r²SCAN run on titanium monocarbide (Fm3̄m), Cu dopant on a C site (remark: not checked against measurements) finished: defect formation energy of dissolved Cu, carbon chemical potential from diamond, Cu from its bulk = 3.47 eV
r²SCAN+rVV10 on r²SCAN geometries run on an extra In atom in organosilicate glass (SiCOH) with one methyl group to three Si, charge +2, Fermi level at mid-gap, mean over cells' lowest sites (remark: not checked against measurements; the glass is a bond-switching model) finished: dissolution energy relative to bulk In = 4.09 eV, solution energy referenced to the isolated In atom = 1.44 eV
RPBE on r²SCAN geometries run on nickel monoaluminide (Pm3̄m), Mn dopant on a Ni site, chemical-potential range limited by precipitation of the pure elements or by vacancies forming spontaneously, without other compounds as competing phases (remark: not checked against measurements) finished: solution energy of Mn under Ni-rich conditions, relative to bulk Mn = 1.16 eV, solution energy of Mn under Al-rich conditions, relative to bulk Mn = 0.12 eV
RPBE on r²SCAN geometries run on nickel monosilicide (Pnma), Pd dopant on a Si site, chemical-potential range limited by precipitation of the pure elements or by vacancies forming spontaneously, without other compounds as competing phases (remark: not checked against measurements; may not be converged with the cell's size) finished: solution energy of Pd under Ni-rich conditions, relative to bulk Pd = 0.10 eV, solution energy of Pd under Si-rich conditions, relative to bulk Pd = 1.02 eV
r²SCAN run on interstitial Ca in organosilicate glass (SiCOH) with CH₂ making up a quarter of the inter-silicon bridges, defect charge +2, E_F at mid-gap, mean over cells (lowest-energy site in each) (remark: not checked against measurements; the glass is a bond-switching model) finished: dissolution energy relative to bulk Ca = -0.68 eV, solution energy referenced to the isolated Ca atom = -2.79 eV
r²SCAN+rVV10 on rescaled r²SCAN geometries run on Ir (Fm-3m), interstitial F, most stable site, F next to 4 Ir, F taken from HF with release of H2 (remark: not checked against measurements) finished: energy of solution ΔE_sol (ZPE not included) = 6.90 eV, solution energy E_sol with r²SCAN ZPE = 6.88 eV
DD-PBE0 on r²SCAN geometries run on Ir interstitial in a-HfSiO₄, net charge 0, mean of per-cell minimum-energy sites (remark: not checked against measurements; a learned potential made the glass) finished: solution energy referenced to the isolated Ir atom = -2.65 eV
r²SCAN run on titanium aluminide (P4/mmm), C interstitial, most favorable C site, 2 Al + 4 Ti coordination, μ_C = μ(diamond) (remark: not checked against measurements; run without spin, though r2SCAN would give the crystal moments) finished: energy of solution ΔE_sol (ZPE not included) = -0.77 eV
r²SCAN+rVV10 on rescaled r²SCAN geometries run on tantalum mononitride (P6̄m2), B at a vacancy trap on the N sublattice, B uptake from B₂H₆ with H₂ evolution, at a site bordered by 6 Ta, counting the cost of creating the vacancy by moving one N to its elemental phase (remark: not checked against measurements) finished: energy of solution ΔE_sol (ZPE not included) = 3.20 eV, solution energy E_sol with r²SCAN ZPE = 2.89 eV
RPBE on rescaled r²SCAN geometries run on trinickel aluminide (Pm3̄m), B at a vacancy trap on the Ni sublattice, B with 5 neighboring Ni, incl. vacancy formation, μ_B from B₂H₆ with H₂ released, μ_Ni from pure Ni (remark: not checked against measurements; run without spin, though r2SCAN would give the crystal moments) finished: energy of solution ΔE_sol (ZPE not included) = 0.52 eV, solution energy E_sol with r²SCAN ZPE = 0.19 eV
r²SCAN on r²SCAN+rVV10 geometries run on ZrO₂ in the amorphous state, one N2 molecule, min.-energy site, 1 cell, d(center–nearest atom) = 2.01 Å in pristine glass, min. contact d(N···Zr) = 2.41 Å (remark: not checked against measurements; a learned potential made the glass; for the intact gas, which may also react with the glass) finished: dissolution energy (referenced to the free gas, negative if favorable) = 1.32 eV
r²SCAN+rVV10 on rescaled r²SCAN geometries run on titanium mononitride (Fm3̄m), B at a vacancy trap on the Ti sublattice, B coordinated by 3 N, vacancy formation energy included, referenced to α-rhombohedral B and elemental Ti (remark: not checked against measurements) finished: energy of solution ΔE_sol (ZPE not included) = 4.60 eV
r²SCAN+rVV10 run on hydrogenated amorphous silicon (a-Si:H) containing 10% hydrogen (H₁₂Si₁₀₈ supercell), one HCl molecule, min.-energy site, 1 cell, d(center–nearest atom) = 2.52 Å in pristine glass, min. contact d(H···Si) = 2.49 Å (remark: not checked against measurements; a learned potential made the glass; for the intact gas, which may also react with the glass) finished: dissolution energy (referenced to the free gas, negative if favorable) = -0.32 eV, vibrational zero-point contribution to the solution energy E_sol = 0.03 eV
r²SCAN+rVV10 on rescaled r²SCAN geometries run on titanium disilicide (Fddd), O interstitial, energetically most favorable site, O supplied by H₂O precursor, H₂ given off (remark: not checked against measurements) finished: energy of solution ΔE_sol (ZPE not included) = 1.35 eV, solution energy E_sol with r²SCAN ZPE = 1.13 eV
PBEsol on r²SCAN geometries run on Na interstitial in a-W₂N, starting positions at the largest voids, after relaxation, mean over sites (remark: not checked against measurements; a learned potential made the glass) finished: dissolution energy relative to bulk Na = 0.88 eV
r²SCAN run on ditantalum nitride (P3̄1m), Mn interstitial (remark: not checked against measurements; it pushes an atom of N off its site) finished: dissolution energy of Mn, referenced to bulk Mn = 5.67 eV
RPBE on r²SCAN geometries run on Ti₂AlC (P6₃/mmc), Si dopant on an Al site (remark: not checked against measurements) finished: solution energy of Si relative to bulk Si and bulk Al = -0.27 eV
r²SCAN+rVV10 run on Ga₂O₃ in the amorphous state, one He atom, min.-energy site, 1 cell, d(center–nearest atom) = 2.43 Å in pristine glass, min. contact d(He···O) = 2.50 Å (remark: not checked against measurements; a learned potential made the glass) finished: dissolution energy (referenced to the free gas, negative if favorable) = 0.10 eV, vibrational zero-point contribution to the solution energy E_sol = 0.05 eV
r²SCAN run on hafnium mononitride (Fm3̄m), Mn dopant on a N site (remark: not checked against measurements) finished: solution energy of Mn relative to bulk Mn and N₂ = 7.68 eV
DD-PBE0 on r²SCAN geometries run on Ru interstitial in a-Ta₂O₅, net charge 0, mean of per-cell minimum-energy sites (remark: not checked against measurements; a learned potential made the glass) finished: solution energy referenced to the isolated Ru atom = -2.97 eV
r²SCAN+rVV10 on r²SCAN geometries run on Cu interstitial in a-HfO₂, defect charge -1, E_F at mid-gap, mean over cells (lowest-energy site in each) (remark: not checked against measurements; a learned potential made the glass; charge or spin leaves the guest in some cells; the glass settled further in some cells) finished: dissolution energy relative to bulk Cu = 3.13 eV, solution energy referenced to the isolated Cu atom = -1.01 eV
DD-PBE0 on r²SCAN geometries run on one Ba interstitial in organosilicate glass (SiCOH) with one CH3 per Si, net charge 0, mean of per-cell minimum-energy sites (remark: not checked against measurements; the glass is a bond-switching model) finished: solution energy referenced to the isolated Ba atom = -1.40 eV
r²SCAN on rescaled RPBE geometries run on cobalt (Fm3̄m), F–vacancy complex, FM, F coordinated by 9 Co, including the vacancy formation energy, relative to F₂ gas (remark: not checked against measurements; this functional tends to overestimate metals' moments) finished: energy of solution ΔE_sol (ZPE not included) = 0.39 eV, E_sol incl. RPBE ZPE = 0.39 eV
DD-PBE0 on r²SCAN geometries run on single Al impurity atom in a bond-switched amorphous SiO₂ network at ordinary density, defect charge +2, E_F at mid-gap, mean over cells (lowest-energy site in each) (remark: not checked against measurements; the glass is a bond-switching model) finished: solution energy referenced to the isolated Al atom = -1.95 eV